Simulation summary

HSE06-D3(BJ) on r2SCAN+rVV10 geometries predicts that MoSSe bilayer sliding from AbA BcB to AbA CaC stacking, lower layer S-Mo-Se and upper layer Se-Mo-S from the bottom (under a vertical pressure of 2 GPa, sites lettered from the bottom, anions in capitals) (remark: not checked against measurements) has a shift in the vacuum electrostatic potential step, Δ(V_above − V_below) of 115.0 mV and a switchable 2D polarization (half the absolute change in out-of-plane dipole moment per unit area) of 0.509 pC/m.